crystal	case	functional	remark	0 K thermochemical limit for the reaction [eV]
electron-induced heterolytic cleavage ReOCl → ReCl⁺ + O⁻ in the gas phase	-	PBE0-D3(BJ)//ωB97X-D3(BJ)	not checked against measurements; includes a large, rough spin-orbit shift	12.96
the gas-phase dissociative ionization e⁻ + SiF2BrI → SiFBrI⁺ + F + 2 e⁻	-	ωB97M-V//ωB97X-D3(BJ)	not checked against measurements	14.22
dissociative ionization of gaseous HfI₄ into HfI₃ + I⁺ + 2 e⁻ by electron impact	-	CCSD(T)//ωB97X-D3(BJ)	not checked against measurements; includes a large, rough spin-orbit shift	13.91
gas-phase dissociative electron attachment e⁻ + Hnacnac → CH3NHC(CH2)CHC(CH3)NCH3 + H⁻	parent molecule: N,N'-dimethyl-2,4-pentanediimine (enamine)	PBE0-D3(BJ)//ωB97X-D3(BJ)	not checked against measurements	2.99
the gas-phase dissociative ionization e⁻ + Ir(hfac)(cod) → Ir(cod) + hfac⁺ (rearranged) + 2 e⁻	cod: 1,5-cyclooctadiene, hfac: hexafluoroacetylacetonato	PBE0-D3(BJ)//ωB97X-D3(BJ)	not checked against measurements	15.43
gas-phase ion-pair formation e⁻ + Ti(SiH3)(OMe)3 → Ti(SiH3)(OMe)2⁺ (rearranged) + OCH3⁻ + e⁻	-	ωB97M-V//ωB97X-D3(BJ)	not checked against measurements; a ground state's spin is unsure	9.36
the gas-phase dissociative electron attachment e⁻ + MgClI → MgCl⁻ + I	-	ωB97M-V//ωB97X-D3(BJ)	not checked against measurements	1.76
InI₂ + F⁻ channel of DEA to gaseous InFI₂	-	PBE0-D3(BJ)//ωB97X-D3(BJ)	not checked against measurements	1.05
gas-phase ion-pair formation e⁻ + Mo(acac) → Mo⁺ + acac⁻ + e⁻	acac: acetylacetonato	PBE0-D3(BJ)//ωB97X-D3(BJ)	not checked against measurements; a ground state's spin is unsure	7.52
reaction WH₂Cl₄(g) + e⁻ → WH₂Cl₃⁺(g) + Cl(g) + 2e⁻	-	PBE0-D3(BJ)//ωB97X-D3(BJ)	not checked against measurements	10.93
gas-phase ion-pair formation e⁻ + Fe(CO)3(NMe3) → Fe(CO)3⁻ + NMe3⁺ + e⁻	-	ωB97M-V//ωB97X-D3(BJ)	not checked against measurements; far from the other functionals; a ground state's spin is unsure	7.71
the gas-phase dissociative electron attachment e⁻ + CoO(OH)2 → Co(OH)2⁻ + O	-	r²SCAN-D4//ωB97X-D3(BJ)	not checked against measurements	2.10
gas-phase dissociative ionization e⁻ + InMe(OEt) → In(OEt)⁺ + CH3 + 2 e⁻	-	B2GP-PLYP-D3(BJ)//ωB97X-D3(BJ)	not checked against measurements	8.82
the gas-phase dissociative ionization e⁻ + MgH(NH2) → Mg(NH2) + H⁺ + 2 e⁻	-	ωB97M-V//ωB97X-D3(BJ)	not checked against measurements	16.56
capture of a free electron by vapor-phase Ir(C₂H₄)₂ with dissociation to Ir(C₂H₄)⁻ + C₂H₄	-	ωB97M-V//ωB97X-D3(BJ)	not checked against measurements; unsure, as CCSD(T) disagrees; a ground state's spin is unsure; spin-contaminated	1.75
gas-phase dissociative electron attachment e⁻ + MeOCH2CH2OMe → CH3OCHCH2OCH3⁻ (as loosely held pieces) + H	parent molecule: 1,2-dimethoxyethane	CCSD(T)//ωB97X-D3(BJ)	not checked against measurements	2.66
electron-induced heterolytic cleavage PdBr₂ → PdBr⁺ + Br⁻ in the gas phase	-	CCSD(T)//ωB97X-D3(BJ)	not checked against measurements	7.95
the gas-phase dissociative ionization e⁻ + TeBr3 → TeBr2⁺ + Br + 2 e⁻	-	B2GP-PLYP-D3(BJ)//ωB97X-D3(BJ)	not checked against measurements	9.62
TeO(OH)₂ + O⁻ channel of DEA to gaseous TeO₂(OH)₂	-	r²SCAN-D4//ωB97X-D3(BJ)	not checked against measurements	0.75
the gas-phase dissociative ionization e⁻ + InCl2(OSiMe3) → InCl(OSiMe3) + Cl⁺ + 2 e⁻	-	PBE0-D3(BJ)//ωB97X-D3(BJ)	not checked against measurements	16.66
gas-phase dissociative electron attachment e⁻ + Pt(CO)3(NH3) → Pt(CO)2(NH3)⁻ (as loosely held pieces) + CO	-	PBE0-D3(BJ)//ωB97X-D3(BJ)	not checked against measurements	0.05
electron-impact fragmentation of SiH₃(CF₃) gas into the positive ion SiH₃⁺ and the negative ion CF₃⁻	-	PBE0-D3(BJ)//ωB97X-D3(BJ)	not checked against measurements	10.13
the gas-phase dissociative electron attachment e⁻ + Te(OH)(OEt) → Te(OH)⁻ + OEt	-	PBE0-D3(BJ)//ωB97X-D3(BJ)	not checked against measurements; a structure keeps a stray imaginary mode	0.45
gas-phase dissociative ionization e⁻ + GeCl2(thf) → GeCl(thf)⁺ + Cl + 2 e⁻	thf: tetrahydrofuran	PBE0-D3(BJ)//ωB97X-D3(BJ)	not checked against measurements	10.06